Simulation summary

the splitting of surface-bound HCOOH into surface-bound COOH and one hydrogen adatom on rhodium (211) precovered with methylcyclopentadienyl at an areal density of 1.7 nm⁻² (in-plane cell area 1.78 nm²) was studied in r2SCAN+rVV10//rev-vdW-DF2 (remark: not checked against measurements; the layer has a lower arrangement that the search missed; the slab's lower magnetic state isn't used), where its reaction energy E_rxn, non-interacting separate adsorbates equals -0.85 eV.

Within r2SCAN+rVV10, the ligand transfer F* + TiCl4 → Cl* + TiFCl3, which hands Cl to a top Al atom (originally bonded to 3 O and 3 F; already with 2 Cl in place of as many F) on fluorinated α-Al₂O₃(0001) with 15.3×10¹⁴ F/cm² (surface area of 1.37 nm² per cell) (remark: not checked against measurements; a state may be metastable) is found to have an energy of the separated products relative to the separated reactants, in the most stable surface configuration found of 1.22 eV.

the reaction Al(CH3)3* → Al(CH3)2* + CH3* on Al-terminated RuAl(100) precovered with 1.9 tmm per nm² (1.07 nm² cell, tmm: trimethylenemethane) was studied in rev-vdW-DF2 (remark: this method puts whole depositions too far uphill), where its reaction energy E_rxn, non-interacting separate adsorbates equals 0.31 eV.

The reaction O-H* + O-Zr(OH)3* → (O)2Zr(OH)2* + H2O (condensation; following O-H* + ZrCl4 → O-ZrCl3* + HCl and then O-ZrCl3* + H2O → O-ZrCl2(OH)* + HCl and then O-ZrCl2(OH)* + H2O → O-ZrCl(OH)2* + HCl and then O-ZrCl(OH)2* + H2O → O-Zr(OH)3* + HCl; the grafted Zr is bonded to one O and one OH of the surface) on amorphous SiO2 with 4.1 OH per nm² (1.45 nm² cell) was studied in RPBE//r2SCAN+rVV10 (remark: not checked against measurements; may be largely strain; one patch of a glass that a learned potential made), where its ΔE_rxn (to separated products) equals 0.39 eV, its reaction energy to the adsorbed products, before desorption equals 0.35 eV and its desorption energy E_des of the gaseous product equals 0.04 eV.